First-principles data

We ran r²SCAN+rVV10 on C$_{11}$H$_{9}$N$_{5}$O (space group #4) and found that its conduction-band density-of-states effective mass is 3.6 m₀, its conduction-band effective DOS at 300 K is 1.7e+20 cm^-3, its energy distance from the lowest conduction band to the next is 0.00 eV, its effective mass of a hole (m*$_{h}$) is 2.8 m₀, its hole DOS mass m$_{dh}$ is 4.1 m₀ and its 300 K effective density of valence-band states N$_{V}$ is 2.1e+20 cm^-3. When Al$_{2}$Si$_{2}$Tb (space group #164) is calculated with DFT (r2SCAN), the average interband ε₂ between 800 and 2500 nm is 16.